NiCu₂SiO₅ (C2/m) was studied in r2SCAN+U, where its Curie-Weiss temperature θ_CW equals -26 K.
Ni₂MgSi₂ (Cmcm) was studied in r2SCAN, where its enthalpy of formation equals -0.40 eV/atom.
BiPd₅As (P4/mmm) was studied in r2SCAN, where its computed band gap equals 0.00 eV.
Ag₃CaSb₂ (Immm) was studied in r2SCAN, where its DOS at the Fermi level (SOC included) equals 0.15 per eV per atom.
Within r2SCAN shifted to the HSE06 gap, NpLi₄S₅ (I4/m) is found to have a static index of refraction (electronic only) of 2.85, a clamped-ion dielectric permittivity ε(∞) of 8.15, a refractive index at 589 nm of 3.07, a long-wavelength Δn of 0.105, a birefringence Δn at 589 nm of 1.498 and a lowest photon energy with direct absorption coefficient α_dir ≥ 1 μm⁻¹ of 1.64 eV.
BaInBF₆ (P1) was studied in r2SCAN, where its computed band gap equals 3.95 eV.
Within r2SCAN, Sc4RuCu2 (R-3m) is found to have a bulk modulus B of 84 GPa.
CuSb (P6₃/mmc) was studied in r2SCAN, where its average QTAIM atomic volume of Cu equals 13.6 Å³ and its average QTAIM atomic volume of Sb equals 24.9 Å³.
ZrCoKS₃ (P2₁/m) was studied in r2SCAN shifted to the HSE06 gap, where its static index of refraction (electronic only) equals 2.73, its clamped-ion dielectric permittivity ε(∞) equals 7.43, its refractive index at 589 nm equals 2.88, its long-wavelength Δn equals 0.737, its birefringence Δn at 589 nm equals 0.692 and its lowest photon energy with direct absorption coefficient α_dir ≥ 1 μm⁻¹ equals 1.17 eV.
Ni₂FeHf₃ (Cmmm) was studied in r2SCAN, where its enthalpy of formation equals -0.30 eV/atom.
Within r2SCAN, HfIrSn (P-62m) is found to have an ε_2^inter(0.5 eV) of 1.1, an ε_2^inter(0.75 eV) of 6.7, an ε_2^inter(1 eV) of 14, an ε_2^inter(1.25 eV) of 13, an ε_2^inter(1.5 eV) of 20 and an ε_2^inter(2 eV) of 18.
CdHg₄Se₅ (I4̄m2) was studied in HSE06, where its computed E_g^dir equals 0.12 eV and its computed band gap including spin-orbit coupling equals 0.00 eV.
Fe2Pt9In (P4/mmm) was studied in r2SCAN, where its number of electrons in occupied 5p states per In atom equals 2.1 and its mean energy of the filled indium 5p states measured from the Fermi level equals -4.73 eV.
Within r2SCAN+rVV10, C₁₃H₁₂AgN₃O₃ (P1̄) is found to have a bulk modulus B of 19 GPa.
Within r2SCAN, LaNiAs (P-6m2) (remark: metallic, and in good metals electrons carry most of the heat) is found to have a Pugh ratio (K/G) of 2.32, a longitudinal sound velocity v_L of 4.70 km s⁻¹, a transverse wave speed c_T of 2.46 km s⁻¹, a mean acoustic wave velocity of 2.75 km s⁻¹, a Debye temp. of 299 K and a minimal lattice thermal conductivity (k_min) of 0.71 W m-1 K-1.
Within r2SCAN, ZnAgCa₂ (P2₁/m) is found to have a L* (CIELAB colour) of 88, a redness (a*) of -2, a colour coordinate b* of 5 and a chroma (C*_ab) of 5.
Within r2SCAN, yttrium dioxycarbonate (Cmcm) is found to have a bulk modulus B of 139 GPa.
InPd₁₅Hf₄ (P4/mmm) was studied in r2SCAN, where its spectral reflectance R(λ) at 450 nm equals 63 %, its spectral reflectance R(λ) at 550 nm equals 61 %, its spectral reflectance R(λ) at 633 nm equals 57 % and its spectral reflectance R(λ) at 650 nm equals 57 %.
Within r2SCAN+rVV10, InCsSe₂ (C2/c) is found to have an average QTAIM atomic volume of Cs of 39.0 Å³, an average QTAIM atomic volume of In of 20.8 Å³ and an average QTAIM atomic volume of Se of 40.5 Å³.
Within r2SCAN, Bi₃Zr₅S (P6₃/mcm) is found to have a zz component of the Bi electric-field-gradient tensor in its principal axis system of 35.8 ×10²¹ V/m², an EFG asymmetry parameter η at the Bi site of 0.34, a magnitude of the Bi quadrupole coupling constant of 365 MHz, a maximum bismuth nuclear quadrupole resonance (NQR) frequency of 60.3 MHz, a zz component of the S electric-field-gradient tensor in its principal axis system of -2.24 ×10²¹ V/m² and an EFG asymmetry parameter η at the S site of 0.00.
Sc12Ni6Bi (Im-3) was studied in r2SCAN, where its spectral position of the reflectivity minimum equals 670 nm and its reflectance R(λ_dip) equals 48 %.
Within r2SCAN, SnNi₆Sb (Pmm2) is found to have a ρ × λ (worst axis) of 14.9 ×10⁻¹⁶ Ω m².
Ru₂K₃RbO₈ (P3̄m1) was studied in r2SCAN, where its average QTAIM atomic volume of Rb equals 24.6 Å³, its average QTAIM atomic volume of K equals 22.0 Å³, its average QTAIM atomic volume of Ru equals 12.8 Å³ and its average QTAIM atomic volume of O equals 19.4 Å³.
GdNaCs₂At₆ (Fm3̄m) was studied in r2SCAN+rVV10, where its zz component of the Cs electric-field-gradient tensor in its principal axis system equals 0.00 ×10²¹ V/m², its zz component of the Na electric-field-gradient tensor in its principal axis system equals 0.00 ×10²¹ V/m², its zz component of the Gd electric-field-gradient tensor in its principal axis system equals 0.00 ×10²¹ V/m², its zz component of the At electric-field-gradient tensor in its principal axis system equals 26.9 ×10²¹ V/m² and its EFG asymmetry parameter η at the At site equals 0.00.